WV₂C₂ (space group R3̄m, rhombohedral), at the lattice parameters of TiV₂C₂ by r2SCAN → density of states within about 0.2 eV of the Fermi energy 0.686 states/eV per atom
HfNi₂Si₂ (space group I4/mmm, tetragonal), at 10 gigapascals by r2SCAN-L → density of states within about 0.2 eV of the Fermi energy 0.520 states/eV per atom
Pd₂Au₂Al (space group I4/mmm, tetragonal) by PBEsol → density of states within about 0.2 eV of the Fermi energy 0.294 states/eV per atom, Hill shear modulus 36.78 GPa, Young's modulus (Voigt–Reuss–Hill average) 103.2 GPa, second-order elastic constant C11 208.7 GPa, second-order elastic constant C12 154.3 GPa, second-order elastic constant C13 168.8 GPa
Nb2ZrTiN4 (space group P3m1), on the lattice of Hf2ZrTiN4 by HSEsol → density of states within about 0.2 eV of the Fermi energy 0.154 states/eV per atom
NiCo₃ (space group Pm3̄m, cubic) by r2SCAN+SOC → density of states within about 0.2 eV of the Fermi energy 0.758 states/eV per atom, max. atomic spin moment m_s 1.922 Bohr magnetons, maximum on-site orbital magnetic moment (absolute value) 0.072 Bohr magnetons
SnSi₄Ge₂C (space group Pm, monoclinic), (001) plane strained biaxially by +1% by HSE06 → density of states within about 0.2 eV of the Fermi energy 0.065 states/eV per atom, strain energy per atom 2.363 meV/atom, average in-plane stress (tensile positive) 1.929 GPa
Sr2LaNi (space group P4mm), on the lattice of Ca2LaNi by r2SCAN+rVV10 → density of states within about 0.2 eV of the Fermi energy 0.854 states/eV per atom, average band velocity magnitude at E_F 2.698 10⁵ m/s
La₄Hg₃Ga (space group R3̄m, rhombohedral) by r2SCAN+SOC → density of states within about 0.2 eV of the Fermi energy 1.293 states/eV per atom
BaSrCu₂As₂ (space group P3̄m1, trigonal), at the lattice parameters of BaSrPt₂As₂ by PBEsol → density of states within about 0.2 eV of the Fermi energy 0.213 states/eV per atom, Drude plasma energy ħω_p averaged over directions 1.707 eV, ab-plane unscreened plasma frequency 2.010 eV, intraband plasma energy for polarisation parallel to the c axis 0.816 eV, (ρλ)_avg over directions 68.19 10⁻¹⁶ Ω m², in-plane ρ_0 × λ (⊥ c) 51.97 10⁻¹⁶ Ω m²
TaWSe₂Te₂ (space group P3m1, trigonal) by rVV10 → density of states within about 0.2 eV of the Fermi energy 0.536 states/eV per atom
MgAgBi (space group P6₃mc, hexagonal) by r2SCAN → density of states within about 0.2 eV of the Fermi energy 0.197 states/eV per atom, Hill shear modulus 9.96 GPa, Young's modulus (Voigt–Reuss–Hill average) 28.10 GPa, second-order elastic constant C11 73.03 GPa, second-order elastic constant C12 55.87 GPa, second-order elastic constant C13 32.87 GPa
Ba2Pt3Ga (space group Pmm2) by HISS → density of states within about 0.2 eV of the Fermi energy 0.343 states/eV per atom